Relaxed structures from a DFT study of interstitial Si at the C core of the Frank partial of vacancy type in SiC (P63mc)

They can include metastable forms and reference structures, such as a clean host or a free molecule. Learned potentials proposed many of the starting structures, and made any amorphous part.

The defect in the dipole's cell (C360Si361), relaxed in r2SCAN:
721
Lattice="15.9459 -19.0004 0.0069 16.0182 19.0004 0.1043 0 0 12.3107" pbc="T T T"
C 15.936 -9.074 0.033
C 14.199 -6.492 0.046
C 10.73 -3.757 0.037
Si 21.263 -10.875 0.051
C 21.252 -8.988 0.056
Si 19.473 -8.429 0.052
Si 24.798 -8.034 0.065
C 19.482 -6.542 0.071
Si 15.984 -5.93 0.065
Si 21.236 -5.861 0.075
C 16.035 -4.06 0.098
C 21.255 -3.996 0.093
Si 17.798 -3.436 0.106
Si 12.561 -3.343 0.089
C 17.878 -1.564 0.145
Si 21.361 -0.912 0.148
C 9.004 2.975 0.072
C 14.292 3.41 0.149
Si 10.744 3.79 0.132
Si 21.248 3.989 0.144
Si 16.031 4.056 0.144
C 10.697 5.636 0.107
Si 7.117 5.763 0.067
C 21.275 5.849 0.105
C 16.01 5.93 0.118
Si 12.463 6.388 0.112
Si 17.769 6.57 0.112
C 7.126 7.668 0.066
C 12.47 8.263 0.093
C 17.767 8.461 0.089
Si 10.66 8.689 0.084
Si 15.991 9.079 0.089
C 10.663 10.57 0.066
C 12.713 -1.514 0.164
Si 11 -0.879 0.202
Si 16.138 -0.936 0.151
C 16.123 0.93 0.181
Si 14.385 1.548 0.19
Si 19.54 1.551 0.215
C 19.492 3.421 0.151
C 10.98 0.917 0.255
C 21.276 0.917 0.299
C 7.645 0.236 0.52
C 25.258 0.461 1.347
C 7.998 -3.318 1.428
Si 4.458 -2.305 1.442
C 4.424 -0.324 1.411
Si 0.777 0.326 1.442
C 16.776 -16.75 1.487
C 18.614 -14.192 1.539
C 13.231 -14.039 1.508
Si 15.029 -13.488 1.524
C 15.041 -11.571 1.549
C 9.729 -11.104 1.52
Si 13.286 -10.827 1.54
C 7.943 -8.396 1.503
Si 11.517 -8.159 1.539
C 6.158 -5.688 1.484
Si 7.964 -5.238 1.468
C 2.625 -2.898 1.452
Si 24.23 -1.102 1.539
C 30.885 -0.306 1.548
Si 27.183 0.531 1.484
Si 2.655 2.886 1.499
Si 20.401 -13.5 1.569
C 20.399 -11.574 1.583
Si 18.605 -10.989 1.57
C 18.598 -9.091 1.585
C 13.268 -8.937 1.555
C 23.924 -8.738 1.603
Si 16.83 -8.455 1.579
Si 22.117 -8.298 1.6
C 16.846 -6.567 1.601
C 22.118 -6.431 1.611
C 11.525 -6.282 1.554
Si 18.611 -5.934 1.612
Si 13.342 -5.838 1.587
Si 23.866 -5.707 1.602
C 18.65 -4.062 1.638
C 13.403 -3.988 1.629
C 23.845 -3.887 1.598
Si 15.186 -3.418 1.642
Si 20.399 -3.402 1.64
Si 9.861 -3.114 1.593
Si 25.498 -2.975 1.593
C 29.107 -2.932 1.57
Si 6.17 0.442 1.579
C 6.271 2.411 1.619
C 27.363 2.52 1.568
Si 29.184 3.026 1.584
Si 8.041 3.331 1.64
Si 23.876 3.799 1.578
C 8.026 5.24 1.621
C 23.931 5.644 1.59
Si 25.752 6 1.605
Si 9.778 6.115 1.642
Si 20.414 6.506 1.642
C 9.796 7.995 1.626
Si 7.98 8.386 1.608
C 15.123 8.424 1.632
C 20.416 8.387 1.621
Si 23.992 8.716 1.61
Si 13.331 8.948 1.629
Si 18.653 9.072 1.623
C 13.319 10.846 1.608
C 18.638 10.969 1.604
Si 11.511 11.303 1.603
Si 22.2 11.404 1.604
Si 16.856 11.632 1.604
C 11.495 13.217 1.591
C 16.837 13.556 1.585
Si 13.216 14.09 1.583
Si 18.635 14.171 1.583
Si 14.968 16.755 1.561
C 15.282 -1.553 1.688
C 20.495 -1.542 1.68
C 10.066 -1.33 1.749
Si 13.552 -0.918 1.706
Si 18.736 -0.936 1.687
C 13.543 0.928 1.728
C 18.697 0.928 1.743
Si 16.959 1.562 1.718
C 11.669 3.334 1.686
C 16.895 3.439 1.685
C 22.091 3.359 1.687
Si 13.407 3.993 1.682
Si 18.641 4.055 1.684
C 13.371 5.846 1.655
C 18.64 5.93 1.654
Si 15.126 6.538 1.653
Si 11.792 1.515 1.764
Si 22.168 1.515 1.877
Si 8.507 -0.363 2.026
Si 24.477 1.275 2.832
C 6.914 -0.704 2.908
C 14.035 -16.692 3.016
Si 15.866 -16.096 3.031
Si 8.844 -7.861 3.042
C 8.83 -5.964 3.023
Si 5.275 -4.996 3.017
C 5.266 -3.09 2.99
Si 7.062 -2.595 2.961
C 1.683 -0.325 2.985
C 28.055 -0.27 3.046
Si 3.504 0.317 2.982
C 3.556 2.255 3.047
C 15.91 -14.171 3.06
Si 17.708 -13.549 3.08
Si 12.38 -13.3 3.05
C 17.716 -11.631 3.104
C 12.382 -11.388 3.074
Si 15.941 -10.968 3.094
Si 21.26 -10.873 3.132
Si 10.635 -10.576 3.062
C 15.936 -9.074 3.111
C 21.251 -8.987 3.135
C 10.6 -8.687 3.071
Si 14.179 -8.37 3.1
Si 19.472 -8.428 3.13
Si 24.798 -8.034 3.143
C 14.2 -6.493 3.122
C 19.483 -6.542 3.148
C 24.8 -6.164 3.14
Si 15.985 -5.93 3.141
Si 10.667 -5.603 3.101
Si 26.521 -5.265 3.136
Si 22.993 -3.313 3.136
C 26.492 -3.336 3.13
Si 28.156 -2.333 3.104
C 23.158 -1.418 3.11
Si 29.953 0.356 3.084
Si 5.355 2.997 3.117
C 24.695 3.092 3.096
Si 26.541 3.323 3.116
C 5.359 4.929 3.124
C 26.599 5.244 3.14
Si 23.073 6.326 3.14
C 7.124 7.671 3.147
C 23.075 8.199 3.147
C 10.663 10.569 3.144
C 21.298 10.838 3.146
C 15.973 10.98 3.147
Si 14.174 11.554 3.144
Si 19.524 11.568 3.144
C 14.144 13.494 3.126
C 19.499 13.475 3.127
Si 15.924 14.185 3.123
C 15.895 16.115 3.104
Si 17.715 16.747 3.098
Si 21.237 -5.861 3.152
C 16.036 -4.06 3.173
C 21.256 -3.996 3.17
C 10.72 -3.753 3.152
Si 17.799 -3.436 3.182
Si 12.553 -3.345 3.174
C 17.879 -1.563 3.22
Si 16.138 -0.935 3.226
Si 21.362 -0.912 3.224
C 9.001 2.953 3.213
C 14.292 3.411 3.224
C 19.492 3.422 3.227
Si 10.743 3.78 3.224
Si 21.248 3.989 3.221
Si 16.031 4.056 3.22
C 10.694 5.63 3.19
Si 7.11 5.768 3.154
C 21.274 5.849 3.183
C 16.01 5.93 3.195
Si 12.462 6.386 3.191
Si 17.77 6.57 3.19
C 12.47 8.262 3.171
C 17.767 8.461 3.168
Si 10.66 8.689 3.164
Si 21.319 8.95 3.157
Si 15.991 9.078 3.167
C 12.696 -1.516 3.252
Si 10.985 -0.871 3.287
C 11.037 0.92 3.337
C 16.121 0.931 3.252
Si 14.382 1.55 3.257
Si 19.541 1.552 3.291
C 21.278 0.917 3.376
Si 9.226 1.139 3.495
Si 6.242 0.167 4.423
C 25.258 0.462 4.425
Si 7.963 -5.244 4.547
C 7.978 -3.339 4.499
C 2.599 -2.917 4.54
Si 4.416 -2.334 4.522
C 4.409 -0.372 4.496
Si 0.763 0.325 4.531
C 16.765 -16.751 4.571
C 18.607 -14.188 4.622
C 13.23 -14.039 4.586
Si 15.028 -13.488 4.602
C 15.041 -11.571 4.627
C 9.729 -11.105 4.597
Si 13.285 -10.827 4.617
C 13.268 -8.938 4.632
C 7.942 -8.397 4.581
Si 11.517 -8.161 4.618
C 11.528 -6.285 4.634
C 6.155 -5.692 4.561
C 29.105 -2.934 4.649
Si 24.23 -1.102 4.617
C 30.877 -0.307 4.63
Si 27.182 0.531 4.562
C 6.322 2.304 4.6
C 27.362 2.519 4.646
Si 2.641 2.889 4.584
Si 14.964 16.753 4.642
Si 20.39 -13.483 4.659
C 20.394 -11.563 4.67
Si 18.602 -10.984 4.651
C 18.596 -9.088 4.663
C 23.924 -8.738 4.682
Si 16.829 -8.454 4.656
Si 22.117 -8.298 4.678
C 16.848 -6.566 4.677
C 22.118 -6.431 4.689
Si 18.612 -5.934 4.689
Si 13.345 -5.84 4.663
Si 23.866 -5.706 4.68
C 18.652 -4.062 4.714
C 13.408 -3.991 4.703
C 23.845 -3.887 4.676
Si 15.19 -3.42 4.717
Si 20.401 -3.402 4.716
Si 9.807 -3.025 4.669
Si 25.498 -2.975 4.672
Si 29.183 3.025 4.663
Si 8.022 3.338 4.725
Si 23.875 3.798 4.655
C 8.018 5.244 4.707
C 23.931 5.643 4.668
C 13.373 5.845 4.733
C 18.64 5.93 4.733
Si 25.752 5.999 4.682
Si 9.774 6.11 4.723
Si 15.127 6.538 4.731
Si 20.414 6.505 4.72
C 9.795 7.992 4.706
Si 7.98 8.385 4.688
C 15.123 8.424 4.711
C 20.416 8.387 4.701
Si 23.992 8.716 4.688
Si 13.33 8.945 4.707
Si 18.653 9.071 4.705
C 13.319 10.844 4.687
C 18.636 10.966 4.69
Si 11.511 11.302 4.681
Si 22.198 11.402 4.684
Si 16.853 11.628 4.685
C 11.495 13.217 4.669
C 16.83 13.549 4.668
Si 13.215 14.088 4.662
Si 18.623 14.159 4.662
C 15.288 -1.556 4.762
C 20.497 -1.542 4.756
C 9.941 -1.184 4.849
Si 13.561 -0.919 4.78
Si 18.739 -0.936 4.761
C 13.575 0.925 4.809
C 18.699 0.928 4.817
Si 11.837 1.509 4.849
Si 16.961 1.563 4.791
C 11.684 3.326 4.766
C 16.896 3.439 4.761
C 22.091 3.359 4.765
Si 13.414 3.993 4.761
Si 18.641 4.055 4.761
Si 22.167 1.514 4.955
C 8.761 -0.068 5.112
C 7.276 -0.549 5.745
Si 24.476 1.275 5.911
Si 7.177 -2.514 5.997
Si 3.522 0.304 6.047
C 14.032 -16.692 6.096
Si 15.862 -16.096 6.113
C 15.907 -14.171 6.14
Si 12.379 -13.3 6.129
Si 10.635 -10.578 6.14
C 10.6 -8.69 6.148
Si 8.848 -7.861 6.119
C 8.837 -5.964 6.096
Si 5.31 -4.956 6.093
C 5.338 -3.01 6.061
C 1.688 -0.327 6.064
C 28.053 -0.27 6.126
C 3.569 2.241 6.111
Si 5.391 2.922 6.141
Si 17.704 -13.549 6.16
C 17.713 -11.631 6.183
C 12.382 -11.388 6.152
Si 15.94 -10.968 6.172
Si 21.26 -10.869 6.212
C 15.937 -9.074 6.188
C 21.252 -8.985 6.214
Si 14.181 -8.371 6.177
Si 19.472 -8.428 6.208
Si 24.799 -8.034 6.221
C 14.204 -6.495 6.197
C 19.482 -6.541 6.226
C 24.8 -6.164 6.218
Si 15.988 -5.931 6.218
Si 21.237 -5.861 6.231
Si 10.667 -5.583 6.163
Si 26.521 -5.265 6.215
C 16.042 -4.062 6.248
C 21.255 -3.996 6.248
C 10.715 -3.718 6.2
Si 12.557 -3.343 6.24
Si 22.993 -3.313 6.214
C 26.492 -3.336 6.208
Si 28.155 -2.333 6.184
C 23.158 -1.418 6.188
Si 29.95 0.355 6.166
C 24.695 3.092 6.174
Si 26.54 3.323 6.194
C 5.372 4.888 6.18
C 26.599 5.244 6.218
Si 7.108 5.764 6.231
Si 23.072 6.325 6.218
C 7.122 7.669 6.226
C 23.074 8.198 6.225
C 12.468 8.257 6.249
C 17.767 8.461 6.248
Si 10.66 8.687 6.241
Si 21.319 8.95 6.236
Si 15.991 9.078 6.246
C 10.663 10.568 6.222
C 21.301 10.839 6.226
C 15.972 10.98 6.228
Si 14.173 11.553 6.223
Si 19.536 11.581 6.223
C 14.143 13.494 6.205
C 19.524 13.501 6.204
Si 15.922 14.186 6.203
C 15.892 16.114 6.186
Si 17.711 16.747 6.182
Si 17.803 -3.437 6.258
C 17.887 -1.565 6.294
C 12.704 -1.516 6.316
Si 16.15 -0.936 6.297
Si 21.362 -0.913 6.303
C 16.137 0.93 6.329
Si 14.404 1.552 6.334
C 8.99 2.868 6.27
C 14.299 3.412 6.302
C 19.492 3.421 6.305
Si 10.737 3.749 6.294
Si 21.247 3.988 6.299
Si 16.036 4.057 6.298
C 10.688 5.609 6.265
C 21.274 5.848 6.261
C 16.012 5.93 6.273
Si 12.459 6.378 6.268
Si 17.771 6.57 6.269
Si 10.992 -0.873 6.353
C 11.055 0.918 6.408
Si 19.539 1.551 6.369
C 21.276 0.916 6.454
Si 9.231 1.02 6.514
Si 6.359 0.236 7.385
C 4.488 -0.353 7.532
C 25.257 0.462 7.503
C 16.774 -16.751 7.647
C 6.17 -5.679 7.637
Si 7.979 -5.237 7.617
C 8.013 -3.331 7.556
C 2.626 -2.901 7.614
Si 4.457 -2.304 7.592
Si 0.776 0.325 7.608
Si 27.181 0.531 7.641
C 18.611 -14.195 7.695
C 13.229 -14.039 7.665
Si 15.027 -13.488 7.681
Si 20.399 -13.509 7.724
C 15.04 -11.57 7.705
C 20.397 -11.579 7.742
C 9.729 -11.106 7.675
Si 18.604 -10.99 7.727
Si 13.285 -10.827 7.695
C 18.598 -9.091 7.741
C 13.269 -8.936 7.709
Si 16.83 -8.456 7.734
C 7.944 -8.397 7.656
Si 11.518 -8.159 7.689
C 11.531 -6.28 7.698
Si 13.349 -5.841 7.735
Si 9.835 -3.023 7.741
Si 25.497 -2.974 7.75
C 29.106 -2.932 7.728
Si 24.229 -1.102 7.695
C 30.883 -0.306 7.71
C 6.347 2.295 7.661
C 27.361 2.52 7.725
Si 2.656 2.882 7.654
Si 29.182 3.026 7.742
Si 23.875 3.798 7.733
C 23.93 5.643 7.745
C 11.495 13.217 7.747
C 16.84 13.556 7.744
Si 13.215 14.09 7.741
Si 18.638 14.173 7.739
Si 14.966 16.755 7.722
C 23.925 -8.738 7.759
Si 22.118 -8.297 7.756
C 16.848 -6.567 7.756
C 22.118 -6.431 7.767
Si 18.612 -5.934 7.768
Si 23.866 -5.706 7.758
C 18.651 -4.062 7.793
C 13.415 -3.993 7.77
C 23.844 -3.887 7.754
Si 15.196 -3.421 7.789
Si 20.4 -3.402 7.795
C 15.305 -1.558 7.829
C 20.496 -1.542 7.835
Si 13.584 -0.919 7.842
Si 18.738 -0.937 7.841
Si 8.037 3.313 7.782
C 11.688 3.325 7.839
C 16.897 3.438 7.841
C 22.09 3.358 7.843
Si 13.417 3.993 7.836
Si 18.642 4.054 7.84
C 8.026 5.226 7.774
C 13.374 5.844 7.81
C 18.641 5.93 7.811
Si 25.751 5.998 7.76
Si 9.776 6.102 7.796
Si 15.127 6.538 7.809
Si 20.414 6.506 7.798
C 9.795 7.987 7.781
Si 7.98 8.386 7.762
C 15.123 8.424 7.789
C 20.416 8.388 7.779
Si 23.992 8.716 7.764
Si 13.329 8.943 7.785
Si 18.655 9.076 7.782
C 13.319 10.843 7.765
C 18.641 10.975 7.766
Si 11.511 11.302 7.759
Si 22.203 11.409 7.76
Si 16.857 11.633 7.762
C 9.977 -1.189 7.918
C 13.593 0.925 7.877
C 18.699 0.928 7.898
Si 11.86 1.51 7.911
Si 16.962 1.561 7.873
Si 22.166 1.514 8.033
C 8.783 -0.077 8.097
C 7.308 -0.566 8.722
Si 7.205 -2.519 9.044
Si 24.476 1.275 8.989
C 5.361 -3 9.135
C 1.723 -0.321 9.134
Si 3.579 0.309 9.108
C 14.036 -16.691 9.172
Si 15.868 -16.095 9.187
C 15.91 -14.171 9.216
Si 17.709 -13.551 9.235
Si 12.379 -13.3 9.206
C 12.383 -11.388 9.229
Si 15.941 -10.969 9.249
Si 10.637 -10.577 9.216
C 10.604 -8.69 9.223
Si 8.852 -7.865 9.192
C 8.848 -5.973 9.165
Si 10.677 -5.593 9.232
Si 5.321 -4.948 9.17
C 28.055 -0.269 9.203
Si 29.953 0.357 9.242
C 3.587 2.242 9.184
Si 5.406 2.913 9.214
C 17.715 -11.633 9.259
Si 21.26 -10.873 9.284
C 15.937 -9.074 9.266
C 21.251 -8.987 9.29
Si 14.18 -8.37 9.255
Si 19.472 -8.429 9.285
Si 24.799 -8.034 9.298
C 14.202 -6.493 9.276
C 19.482 -6.542 9.304
C 24.8 -6.164 9.296
Si 15.986 -5.931 9.296
Si 21.236 -5.861 9.309
Si 26.521 -5.265 9.292
C 16.038 -4.061 9.328
C 21.255 -3.996 9.327
C 10.743 -3.736 9.262
Si 17.8 -3.437 9.337
Si 12.577 -3.35 9.31
Si 22.992 -3.313 9.292
C 26.492 -3.336 9.286
Si 28.155 -2.332 9.261
C 23.157 -1.418 9.266
C 8.996 2.856 9.339
C 24.695 3.092 9.252
Si 26.54 3.323 9.272
C 5.381 4.879 9.253
C 26.599 5.244 9.296
C 10.69 5.607 9.341
Si 7.11 5.769 9.294
C 21.275 5.849 9.339
Si 23.073 6.326 9.296
Si 12.459 6.377 9.345
Si 17.771 6.571 9.346
C 7.122 7.671 9.295
C 23.075 8.2 9.303
C 12.468 8.256 9.327
C 17.768 8.463 9.324
Si 10.66 8.688 9.316
Si 21.321 8.954 9.313
Si 15.992 9.079 9.323
C 10.663 10.569 9.299
C 21.305 10.845 9.302
C 15.974 10.983 9.305
Si 14.175 11.555 9.299
Si 19.54 11.587 9.3
C 14.148 13.497 9.282
C 19.533 13.509 9.281
Si 15.929 14.19 9.279
C 15.904 16.12 9.261
Si 17.731 16.753 9.255
C 17.883 -1.564 9.375
C 12.755 -1.527 9.374
Si 11.065 -0.885 9.4
Si 16.144 -0.937 9.379
Si 21.361 -0.913 9.381
C 16.129 0.929 9.413
Si 14.394 1.548 9.419
Si 19.539 1.551 9.449
C 14.296 3.409 9.381
C 19.492 3.421 9.384
Si 10.742 3.746 9.368
Si 21.247 3.989 9.377
Si 16.034 4.056 9.376
C 16.011 5.93 9.351
C 11.093 0.911 9.459
C 21.276 0.916 9.533
Si 9.282 1 9.487
Si 6.405 0.223 10.437
C 8.049 -3.367 10.603
C 4.525 -0.353 10.62
C 25.257 0.462 10.581
C 16.78 -16.749 10.72
C 13.23 -14.039 10.742
C 7.947 -8.393 10.734
C 6.175 -5.675 10.714
Si 7.992 -5.252 10.682
C 2.638 -2.896 10.69
Si 4.475 -2.301 10.668
Si 0.786 0.327 10.676
Si 27.182 0.532 10.718
Si 2.663 2.885 10.727
C 18.616 -14.194 10.77
Si 15.029 -13.488 10.757
Si 20.405 -13.509 10.797
C 15.041 -11.571 10.782
C 20.4 -11.58 10.816
C 9.73 -11.104 10.753
Si 18.606 -10.991 10.803
Si 13.286 -10.827 10.773
C 18.598 -9.092 10.818
C 13.269 -8.937 10.787
C 23.924 -8.739 10.836
Si 16.83 -8.456 10.812
Si 22.118 -8.298 10.833
Si 11.518 -8.161 10.767
C 16.846 -6.567 10.834
C 22.118 -6.431 10.844
C 11.53 -6.286 10.777
Si 18.611 -5.934 10.846
Si 13.346 -5.839 10.817
Si 23.866 -5.707 10.835
C 23.844 -3.887 10.832
Si 9.874 -3.049 10.796
Si 25.497 -2.974 10.827
C 29.109 -2.931 10.804
Si 24.229 -1.102 10.773
C 30.889 -0.304 10.782
C 6.364 2.295 10.753
C 27.362 2.52 10.802
Si 29.183 3.026 10.818
Si 8.035 3.358 10.835
Si 23.875 3.799 10.811
C 8.021 5.254 10.835
C 23.931 5.644 10.823
Si 25.752 6 10.838
Si 7.98 8.385 10.838
Si 23.993 8.718 10.842
C 13.319 10.845 10.84
C 18.643 10.978 10.842
Si 11.511 11.303 10.835
Si 22.204 11.412 10.838
Si 16.859 11.635 10.839
C 11.496 13.217 10.824
C 16.845 13.559 10.821
Si 13.217 14.091 10.817
Si 18.644 14.178 10.816
Si 14.97 16.757 10.795
C 18.649 -4.062 10.872
C 13.41 -3.99 10.857
Si 15.192 -3.42 10.872
Si 20.399 -3.402 10.873
C 15.294 -1.556 10.917
C 20.494 -1.542 10.914
C 10.104 -1.229 10.942
Si 13.568 -0.924 10.934
Si 18.735 -0.936 10.921
C 11.682 3.321 10.922
C 16.895 3.438 10.92
C 22.091 3.359 10.921
Si 13.414 3.99 10.915
Si 18.641 4.054 10.918
C 13.373 5.843 10.888
C 18.64 5.93 10.888
Si 9.778 6.114 10.868
Si 15.126 6.537 10.885
Si 20.414 6.506 10.875
C 9.796 7.993 10.856
C 15.123 8.424 10.865
C 20.416 8.389 10.855
Si 13.33 8.946 10.861
Si 18.655 9.077 10.859
C 8.955 -0.182 10.961
C 13.569 0.921 10.969
C 18.696 0.928 10.977
Si 11.829 1.502 11.004
Si 16.959 1.561 10.954
Si 22.167 1.514 11.111
C 7.592 -0.65 11.604
Si 7.255 -2.554 12.08
Si 24.477 1.275 12.066
C 14.037 -16.691 12.248
Si 5.325 -4.942 12.248
C 5.381 -2.979 12.211
C 1.715 -0.32 12.204
Si 3.56 0.322 12.181
Si 15.869 -16.096 12.262
C 15.911 -14.171 12.293
Si 17.71 -13.551 12.311
Si 12.38 -13.3 12.284
C 17.716 -11.633 12.336
C 12.383 -11.388 12.307
Si 15.941 -10.969 12.326
Si 10.636 -10.575 12.295
C 10.602 -8.686 12.303
Si 14.179 -8.37 12.334
Si 8.847 -7.861 12.275
C 8.836 -5.963 12.255
Si 10.673 -5.605 12.314
Si 28.156 -2.332 12.337
C 23.157 -1.417 12.344
C 28.056 -0.269 12.279
Si 29.956 0.357 12.316
Si 9.164 1.159 12.305
C 3.584 2.25 12.262
Si 5.401 2.925 12.308
C 24.695 3.092 12.329
Si 26.541 3.324 12.349
C 5.383 4.887 12.332
C 15.902 16.12 12.336
Si 17.728 16.754 12.328
C 24.8 -6.164 12.373
Si 26.521 -5.265 12.369
Si 22.992 -3.313 12.37
C 26.493 -3.336 12.363
C 26.599 5.245 12.373
Si 23.073 6.326 12.373
C 23.075 8.2 12.38
Si 21.32 8.952 12.389
C 21.304 10.842 12.377
C 15.973 10.983 12.38
Si 14.174 11.555 12.376
Si 19.541 11.587 12.377
C 14.147 13.497 12.358
C 19.536 13.513 12.359
Si 15.928 14.19 12.355
